## ordered W0.1875Mo0.8125 (Amm2)
r2SCAN meta-GGA results
imaginary dielectric function ε2 (interband only) at 0.5 eV: 17
imaginary dielectric function ε2 (interband only) at 0.75 eV: 21
imaginary dielectric function ε2 (interband only) at 1 eV: 20
imaginary dielectric function ε2 (interband only) at 1.25 eV: 18
imaginary dielectric function ε2 (interband only) at 1.5 eV: 21
imaginary dielectric function ε2 (interband only) at 2 eV: 31

## Nd5Mn2O12 (C2/m)
r2SCAN+U results
remark: 4f levels left out
net magnetic moment excluding 4f moments: 5 μB per formula unit
non-4f contribution to the magnetisation: 0.22 T
P(EF) in % without 4f magnetic moments: 98

## CuHfTiS4 (Imma)
r2SCAN meta-GGA results
shear elastic modulus: 38.8 GPa
E-modulus: 102 GPa
Poisson's ratio: 0.31
mass per unit volume: 5.25 g cm⁻³
bulk modulus (K): 89.8 GPa
universal anisotropy: 0.14

## Sr2NiMoO6 (Fm-3m)
r2SCAN+U shifted to the HSE06 gap results
n(0): 2.26
ε∞: 5.09
n(589 nm): 2.36
νd: 16
direct absorption onset at α = 1 μm⁻¹: 3.75 eV
calculated optical absorption onset relative to Eg: 0.15 eV

## Tl2EuP4O12 (I-4)
HSE06 hybrid DFT results
calculated minimum direct energy gap: 2.01 eV

## NaInHfF6 (P-31c)
r2SCAN meta-GGA results
me* (∥ ab): 0.94 m_0
c-axis electron effective mass: 0.55 m_0

## Rb2MnPdBr6 (Fm-3m)
r2SCAN+U+rVV10 results
average Bader volume per Rb atom: 28.7 Å³
average Bader volume per Mn atom: 11.5 Å³
average Bader volume per Pd atom: 16.6 Å³
average Bader volume per Br atom: 34.5 Å³

## Rb2ZnU2S6 (C2/m)
r2SCAN+rVV10 results
NN Zn–S separation: 2.37 Å
NN U–S separation: 2.67 Å
NN Rb–S separation: 3.28 Å